Calculated properties

Ti2Fe [I4/mcm, No. 140], on the lattice of Zr2Fe by DFT-PBEsol => mean density of states in a window of roughly ±0.2 eV centred on EF 1.476 states/eV per atom